Simulation summary

| Compound | Symmetry | Case | Method | Result |
|---|---|---|---|---|
| distrontium iridium tetroxide (Sr₂IrO₄) | P6̄2m | - | r2SCAN meta-GGA | heat of formation -2.13 eV/atom |
| KCoMn₂O₆ | P3̄1m | temperature: 300 | Boltzmann equation in r2SCAN+U | mode-averaged phonon linewidth normalized by frequency at 300 K in r2SCAN with a Hubbard U correction 0.7 %; proportion of κ_lat due to intermode phonon tunnelling at 300 K (Boltzmann transport, r²SCAN+U) 0.81 % |
| CuHg₂GaTe₄ | I4̄2m | - | HSE06 hybrid DFT | heat of formation -0.34 eV/atom |
| PtPaSe | P4/nmm | - | DFT-LDA | heat of formation -1.21 eV/atom |
| lanthanum dysprosium oxide (LaDyO₃) | P3m1 | - | r2SCAN meta-GGA | ρ 7.75 g/cc; signed distance to the hull of all other phases (positive above) 53 meV per atom |
| LiMoOBr₂F₃ | P1̄ | (11̄0) surface | r2SCAN+rVV10 | E_surf 0.11 J m-2 |
| ScTiN₂ | R3̄m | - | r2SCAN meta-GGA | heat of formation -2.07 eV/atom |
| Cu3Al | Pmmn | (100) surface | r2SCAN meta-GGA | work function 4.89 eV |